{"compound": "SiO(a) → O(a) + Si(a) on the NbSi2(10-12) surface terminated by Si", "method": "r2SCAN+rVV10//rev-vdW-DF2", "remark": "the same calculation in rev-vdW-DF2 missed its lab check; the surface itself rearranges", "transition-state energy relative to the adsorbed reactant [eV]": 0.39, "transition-state energy referenced to the vapor-phase reactant [eV]": -2.63}
{"compound": "Zn-substituted wurtzite BeO (4.17% cation-site substitution)", "system": "stress-free, one quasi-random Be46Zn2O48 cell", "method": "DFT-LDA", "remark": "not checked against measurements", "static dielectric tensor component ε11 = ε22 at constant strain (3 ∥ c)": 6.77, "low-frequency dielectric constant for E ∥ c, clamped cell": 7.50, "εxx^∞ (x ⊥ c)": 3.15, "ε∞,∥": 3.21}
{"compound": "regular Si-N bond near the interface of nitrided SiO2 on 4H-SiC(11-20)", "system": "0.8 Å into the 4H-SiC from interface 1, total charge 0, reaction: among the atoms of Si-N + HF, a step that breaks F-H and forms Si-F and N-H", "method": "HISS", "remark": "one path at one site in one model; not checked against measurements", "energy of the initial state with respect to the neutral site plus free HF [eV]": 0.12, "relative energy of the final state (zero: separated neutral site and HF gas molecule) [eV]": 0.55}
{"compound": "a regular Hf-O bond near the interface of HfO2/nitrided SiO2 on Si(001)", "system": "1.1 Å into the amorphous SiO2 from interface 2, the first interface of SiO2 with HfO2, total charge 0, reaction: Hf-O + H2 → Hf-H + H-O", "method": "r2SCAN + transition-state theory with a kT/h prefactor", "remark": "one path at one site in one model; the bonds that change differ from those named; an end point may not be fully relaxed; not checked against measurements", "log10 of the forward rate constant (s⁻¹) from the ZPE-corrected barrier at 125 °C": -20.8, "log10 of the forward rate constant (s⁻¹) from the ZPE-corrected barrier at 400 °C": -6.8, "log10 kr (s⁻¹, ZPE-corrected, T = 125 °C)": 3.8, "log10 kr (s⁻¹, ZPE-corrected, T = 400 °C)": 7.7}
{"compound": "elementary step H2* → 2H* on Ir(111) with a Zn precoverage of 15.5 × 10¹⁴ atoms/cm²", "system": "1.03 nm² cell", "method": "rev-vdW-DF2", "remark": "this method missed its lab check on clean surfaces' barriers; only an estimate, as no saddle converged; the clean surface's value is doubtful; it binds differently on the clean surface", "coverage-induced shift of the transition-state energy from its clean-surface value, both relative to the gas phase [eV]": 1.42}
{"compound": "amorphous SiO2 surface with an OH density of 4.1 nm⁻²", "system": "reaction O-[C3H9Si]* + Ir(acac)3 → O-Ir(acac)2* + [C3H9Si]acac (Ir(acac)3 = tris(acetylacetonato)iridium) at a full inhibitor layer of (dimethylamino)trimethylsilane (bound by SiMe3(NMe2) + H* → SiC3H9* + C2H7N; 2.8 per nm²), 1.45 nm² cell, gas at 10 Pa", "method": "transition-state theory on HSE06-D3(BJ)//r2SCAN+rVV10", "remark": "not checked against measurements; crowded by its periodic images; from a constrained structure, not a true saddle; one patch of a glass that a learned potential made; the slab has a lower form; with estimated vibrations", "log10 of the surface reaction rate constant relative to the adsorbed state, k in s⁻¹, T = 250 °C": -41.8}
{"compound": "adsorbate-free Si(001)-(2×1) with one As atom immediately below the reaction site", "system": "reaction SiH2Cl2(g) → SiHCl2* + H* (dissociative adsorption) at the two atoms of one dimer (bare Si and bare Si), 2.36 nm² cell", "method": "transition-state theory on RPBE//r2SCAN+rVV10", "remark": "r2SCAN+rVV10 missed its lab check on barriers", "base-10 logarithm of the per-site rate (s⁻¹, per free site) of barrier crossing from the gas at 1 Torr and 400 °C": -3.0, "base-10 logarithm of the per-site rate (s⁻¹, per free site) of barrier crossing from the gas at 1 Torr and 600 °C": -2.0, "base-10 logarithm of the per-site rate (s⁻¹, per free site) of barrier crossing from the gas at 1 Torr and 800 °C": -1.3, "base-10 logarithm of the per-site rate (s⁻¹, per free site) of barrier crossing from the gas at 1 Torr and 1000 °C": -0.8}
{"compound": "aqueous [Ti(HCO3)(OH)3(H2O)2] complex", "system": "distorted octahedral, singlet, ligand bound by 1 O, protonated at O; ligand, in any protonation state: carbonate", "method": "ωB97M-V/SMD//B3LYP-D4 with no outer waters", "intrinsic atomic orbital partial charge on titanium [e]": 1.49, "intrinsic atomic orbital charge on the carbonate ligand [e]": -0.66, "mean IAO charge of the aqua ligands [e]": 0.15, "⟨q_IAO⟩ of the OH ligands [e]": -0.38, "IAO charge on the most positive H [e]": 0.434}
{"compound": "dissociation of MoH⁻ into Mo⁻ and H in the gas phase", "method": "ωB97M-V//ωB97X-D3(BJ)", "remark": "not checked against measurements; a ground state's spin is unsure", "dissociation energy (T = 0 K) [eV]": 2.28}
{"compound": "gas-phase dissociative electron attachment e⁻ + Si(nPr)Cl3 → SiCl3⁻ + nPr", "method": "ωB97M-V//ωB97X-D3(BJ)", "remark": "not checked against measurements", "reaction threshold energy from thermochemistry at 0 K [eV]": 0.93}
{"compound": "NiCl2(10-14) with a single NiCl2 unit added", "system": "reaction Ni(PEt3)* + 2 Cl* → NiCl2(PEt3)(g) at the added Ni atom (originally bonded to 4 Cl), 1.44 nm² cell", "method": "r2SCAN+rVV10", "remark": "not checked against measurements; a structure isn't fully relaxed; another spin state is close in energy", "E_des(etch product) [eV]": 2.22}
{"compound": "vacancy-compensated Sc-doped ZrO2 in the antipolar Pbca structure, 6.25% Sc on cation sites, 1.56% V_O on O sites", "system": "clamped to the polar phase's (001) plane at -2% biaxial strain, in its own lowest orientation, one quasi-random Zr30Sc2O63 cell", "method": "r2SCAN+rVV10", "effective coordination number of Sc": 6.3, "d_mean(Sc), bond length [Å]": 2.143, "effective coordination number of Zr": 6.7, "d_mean(Zr), bond length [Å]": 2.145, "effective coordination number of O": 3.4, "d_mean(O), bond length [Å]": 2.143}
{"compound": "reaction SiOC(CH3)(CHC(CH3)(O))* → acac* + Si* on Si-terminated IrSi(011) (axes b < a < c)", "system": "acac: acetylacetonate", "method": "harmonic transition-state theory on r2SCAN+rVV10//rev-vdW-DF2", "remark": "the same calculation in rev-vdW-DF2 missed its lab check on barriers", "log10(kf/s⁻¹) at 200 °C": 1.7, "log10(kf/s⁻¹) at 300 °C": 4.1, "log10(kf/s⁻¹) at 400 °C": 5.7, "log10 kb (s⁻¹ per site, unit coverages) at 300 °C": 5.5}
{"compound": "bare Ru(0001) slab", "system": "reaction TaCl5 → TaCl4* + Cl* at a full inhibitor layer of aniline (bound by aniline → C6H6N* + ½ H2; 1.9 per nm²), less one molecule per cell,, 1.57 nm² cell", "method": "r2SCAN+rVV10", "remark": "not checked against measurements", "transition-state level, with the zero of energy at the separated reactants [eV]": -3.85, "energy barrier with respect to the adsorbed state [eV]": 0.36, "ETS(inhibited) − ETS(uninhibited), each at its best site [eV]": 0.10, "energy of the adsorbed products relative to the separated reactants [eV]": -4.76}
{"compound": "reaction Al(hfac)(CH3)* → Al(hfac)* + CH3* on Cu(111)", "system": "hfac: hexafluoroacetylacetonate", "method": "r2SCAN+rVV10//rev-vdW-DF2", "remark": "this method puts whole depositions too far uphill", "ΔEr (each adsorbed species calculated separately) [eV]": 0.65}
{"compound": "vacant O site in amorphous Ga2O3", "system": "180-atom sample no. 2", "method": "HSE06 (relaxed in HSE06) + transition-state theory with r2SCAN prefactors", "remark": "a learned potential made the glass; not checked against measurements", "activation energy of the defect's diffusivity at charge +2, 100 to 400 °C [eV]": 1.80, "log₁₀(D₀ / cm² s⁻¹) for charge state +2, 100–400 °C": -1.6}